DFT results

Within HSE06 on r2SCAN geometries, an O atom (bonded to 4 Zn; 2.74 Å from the defect) at an O vacancy holding one H (charge +1; as H on metal; the missing O was bonded to 2 In and 1 Zn; nearest metals Zn at 1.8 Å, In at 2.1 Å, Zn at 2.7 Å, In at 2.7 Å and Zn at 2.9 Å) in amorphous In-Zn oxide (In:Zn = 1:3) (remark: such values missed their lab check; a learned potential made the glass; includes a lasting rearrangement of the glass) is found to have a C_Q(¹⁷O) of 2.76 MHz.

the CF<sub>3</sub>CF<sub>2</sub>CF<sub>2</sub>CF<sub>2</sub>CF<sub>2</sub>CF<sub>2</sub> + F channel of gas-phase C<sub>6</sub>F<sub>14</sub> dissociation (parent molecule: perfluorohexane) was studied in PBE0-D3(BJ)//ωB97X-D3(BJ) (remark: not checked against measurements), where its 0 K bond dissociation energy equals 5.10 eV.

Within optB88-vdW//rev-vdW-DF2, the reaction CH2NH* → CH2N* + H* on Si-terminated CoSi2(111) (remark: the same calculation in rev-vdW-DF2 missed its lab check) is found to have an E<sub>a</sub> from the adsorbed reactant of 1.43 eV and a transition-state energy referenced to the vapour-phase reactant of -0.15 eV.

Within ωB97M-V//ωB97X-D3(BJ), I⁻ formation from gas-phase BiI<sub>2</sub>⁻ by neutral loss of BiI (remark: not checked against measurements) is found to have a D(0 K) of 1.28 eV.

An O atom (bonded to 2 Si at 1.60 Å with an angle of 163°; 5.5 Å from the defect's centre; 3.6 Å into the amorphous SiO2 from the interface) at interstitial H (charge +1; 4.8 Å into the amorphous SiO2 from the interface) in a stack of Si(001) with an overlayer of SiO<sub>2</sub> (model 3) was studied in PBEsol ΔSCF on HSE06 geometries (remark: atoms' shifts narrowly missed their lab check; one small model of the interface), where its O 1s binding energy shift relative to the average inside the defect-free amorphous SiO<sub>2</sub> equals 0.47 eV, its O 1s ΔBE (initial-state part, ref. mean BE inside a-SiO<sub>2</sub> without the defect) equals 0.50 eV and its O 1s binding energy shift arising from final-state effects, relative to the average line inside the amorphous SiO<sub>2</sub> in the absence of the defect equals -0.03 eV.

A C atom (bonded to O and Co, and to Rh of the surface; one of 2 alike) of intact adsorbed CoCp(CO)2 on bare Rh(111) (coverage 1.01 per nm²) was studied in PBEsol ΔSCF on r2SCAN+rVV10 geometries (remark: not checked against measurements; at best metastable, as a reacted form is lower), where its C 1s CLS (ref. C bonded to O and Co in gaseous Co(C5H5)(CO)2, work function of the adsorbate-free surface added) equals -1.86 eV.

Within LAK on r2SCAN geometries, an O atom (bonded to 4 In; 2.60 Å from the defect) at interstitial H (charge +1; as a hydroxyl; nearest metals In at 2.7 Å, In at 2.7 Å, In at 2.8 Å, In at 2.8 Å and In at 2.9 Å) in In-Ga-Zn oxide (amorphous, 10:1:1 metal atomic ratio) (remark: such values missed their lab check; a learned potential made the glass) is found to have a C_Q(¹⁷O) of -1.67 MHz.

Within HISS, the As-for-Si substitution at an undercoordinated Si site (three Si–N back bonds, one dangling bond) near the interface in SiO<sub>2</sub>-capped Si<sub>3</sub>N<sub>4</sub> (d<sub>int</sub> = 2.0 Å (in a-Si<sub>3</sub>N<sub>4</sub>, from interface #1)) (remark: one site in one model; a metastable level in HSE06; the glass itself may hold the carrier; the same calculation in HSE06 missed its lab check) is found to have a (0/-1) charge transition level above the VBM of amorphous Si<sub>3</sub>N<sub>4</sub> of 5.27 eV.

Within transition-state theory on HSE06-D3(BJ)//r2SCAN+rVV10, the reaction O-[C4H12NSi]* + Ru(EtCp)(NC4H4) → O-Ru(NC4H4)* + [C4H12NSi]EtCp (Ru(EtCp)(NC4H4) = (ethylcyclopentadienyl)(pyrrolyl)ruthenium) at a full inhibitor layer of bis(dimethylamino)dimethylsilane (bound by SiMe2(NMe2)2 + H* → SiC4H12N* + C2H7N; 2.1 per nm²) on a-SiO<sub>2</sub> with a surface OH coverage of 4.1 per nm² (A = 1.45 nm², P = 10 Pa) (remark: not checked against measurements; a higher saddle may lie on the way; from a constrained structure, not a true saddle; one patch of a glass that a learned potential made; the slab has a lower form; with estimated vibrations) is found to have a log10 of the site-normalised net rate (s⁻¹) at 150 °C, parallel reactions not considered of -41.0, a log10 of the site-normalised net rate (s⁻¹) at 250 °C, parallel reactions not considered of -33.6 and a log10 of the site-normalised net rate (s⁻¹) at 350 °C, parallel reactions not considered of -28.5.

Within HSE06, F on Se's site in free-standing monolayer PdSe2 (pentagonal) (remark: such sites, shapes and spins missed their lab check) is found to have a net magnetic moment from spin at q = +1 of 0.0 Bohr magnetons, a minimum F–Se distance for defect charge +1 of 1.93 Å, a q<sub>Bader</sub>(F), charge state +1 of -0.67 e, a net magnetic moment from spin at q = 0 of 1 Bohr magnetons, a minimum F–Pd distance for defect charge 0 of 2.12 Å and a q<sub>Bader</sub>(F), charge state 0 of -0.70 e.

the gas-phase protolysis Si(CH3)3(N(CH3)2) + HI → SiI(CH3)2(N(CH3)2) + CH4 was studied in ωB97M-V//ωB97X-D3(BJ) (remark: this method missed its lab check on activation energies), where its enthalpy barrier at 298 K with respect to the free reactants on the singlet potential energy surface equals 107.0 kJ mol⁻¹.

the gas-phase reaction Sn(triaz)2 → Sn(triaz) + triaz (triaz: 1,3-diisopropyltriazenido) was studied in r2SCAN-D4//PBE0-D3(BJ) (remark: not checked against measurements), where its bond dissociation enthalpy at 298 K equals 262.0 kJ mol⁻¹.